First-principles data

Crystal & Symmetry & Functional & Remark & Energy of mixing from CaRhN and MgRhN in the P4/mmm structure [meV/atom] \\
\hline
CaMgRh$_2$N$_2$ & P4/mmm, #123 & SevenNet-l3i5 (machine-learned potential) & doubtful: the cell and its end members may not have kept one structure & 95.46 \\